Calculated properties

When the reaction Cu(P(CH3)3)(acac)* + H* → Cu(P(CH3)3)* + Hacac* on Al-terminated θ-CuAl2(001) (Hacac: acetylacetone (enol), acac: acetylacetonate) is calculated with harmonic transition-state theory on rev-vdW-DF2 (remark: this method missed its lab check on barriers; a bond is so stretched that an adsorbate may be little more than its pieces; the barrier may be far too high, as the path may not begin at the reactant's lowest pose; probably too high; only an estimate, as no saddle converged), the 200 °C forward rate constant per site at unit coverages, log10(k/s⁻¹) is -3.0, the 300 °C forward rate constant per site at unit coverages, log10(k/s⁻¹) is 0.2 and the 400 °C forward rate constant per site at unit coverages, log10(k/s⁻¹) is 2.5.
When Al(C₂H₅)₂Cl(ads) → Al(C₂H₅)₂(ads) + Cl(ads) on RhAl(110) with mixed Al/Rh termination is calculated with harmonic transition-state theory on RPBE//rev-vdW-DF2, the log10 of the forward rate constant in s⁻¹ at 200 °C is 12.6, the log10 of the forward rate constant in s⁻¹ at 300 °C is 12.9, the log10 of the forward rate constant in s⁻¹ at 400 °C is 13.0, the log10 of the reverse rate constant in s⁻¹ at 300 °C, per site at unit coverages is 13.1 and the log10 of the reactive sticking probability at 300 °C is -2.4.
When the reaction Ru(Me-amd)2(CO)2* → Ru(Me-amd)(CO)2* + Me-amd* on Al-terminated RuAl(100) (Me-amd: N,N'-dimethylacetamidinate) is calculated with harmonic transition-state theory on rev-vdW-DF2 (remark: this method missed its lab check on barriers; the saddle is mainly another motion than the bond's breaking), the log10 of the forward rate constant in s⁻¹ at 200 °C is 1.9, the log10 of the forward rate constant in s⁻¹ at 300 °C is 3.8, the log10 of the forward rate constant in s⁻¹ at 400 °C is 5.1, the log10 of the reverse rate constant in s⁻¹ at 300 °C, per site at unit coverages is -26.5 and the log10 of the reactive sticking probability at 300 °C is -0.1.
We ran harmonic transition-state theory on optB88-vdW//rev-vdW-DF2 on the surface step Cu(CH₃)* + H* → Cu* + CH₄* on a Cu(111) surface (remark: the same calculation in rev-vdW-DF2 missed its lab check on barriers; the saddle is only one stage's, and another may be higher; DFT didn't follow the whole path) and found that its 200 °C forward rate constant per site at unit coverages, log10(k/s⁻¹) is 5.0, its 300 °C forward rate constant per site at unit coverages, log10(k/s⁻¹) is 6.5, its 400 °C forward rate constant per site at unit coverages, log10(k/s⁻¹) is 7.5 and its log10 of the reverse rate constant in s⁻¹ at 300 °C, per site at unit coverages is 0.4.